## (101) surface of α-cristobalite SiO2 with 4.9 Q³ silanols/nm², gain peak (mostly the antisymmetric deformation of CH3 bonded to Si; the higher in wavenumber of 2 such) in the infrared difference spectrum (after less before, reacting groups only, field normal to the surface, 20 cm-1 line width) of the step O-H* + SiMe3(NMe2) → O-SiMe3* + HNMe2, 1.6 nm² surface cell
r²SCAN+rVV10 results
remark: not checked against measurements; the product may have lower forms
infrared intensity gained (per cell, as that of one line of the same height): 5.8 km/mol